First-principles data

Q: What does rev-vdW-DF2 give for CC(C)CHCHCC adsorbed on the Ru (10-15) facet?
A: The shortest bond from adsorbate C to surface Ru is 1.98 Å, the longest C-C bond length within the adsorbate is 1.48 Å and the C-H bond length within the adsorbate is 1.10 Å.